DFT results

[PBEsol on HSE06 geometries] diamond cubic Si, substitutional indium impurity next to a substitutional gallium impurity, charge -1, spin 1/2, about C3v symmetry, nucleus: Si with 3 Si at 2.34 to 2.35 Å and 1 Ga at 2.37 Å, 2.37 Å from the atom with the most spin, mean of 3 alike: net spin on the atom (in its Voronoi cell) = 0.028 electrons